DFT results

| Formula | Symmetry | Theory | Result |
|---|---|---|---|
| Ba4GaAl3 | Pmm2 | r2SCAN meta-GGA | resistivity times mean free path along worst axis 57.9 ×10⁻¹⁶ Ω m²; spin polarisation of current -26 % |
| tetragonal BaAl<sub>2</sub>Sn<sub>2</sub> intermetallic | P4/nmm | r2SCAN meta-GGA | resistivity times mean free path along worst axis 105 ×10⁻¹⁶ Ω m² |
| orthorhombic WNi<sub>3</sub>Pd<sub>2</sub> intermetallic | Cmmm | r2SCAN meta-GGA | resistivity times mean free path along worst axis 21.6 ×10⁻¹⁶ Ω m² |
| CrFe2Ir3 | Cmmm | r2SCAN meta-GGA | resistivity times mean free path along worst axis 25.6 ×10⁻¹⁶ Ω m² |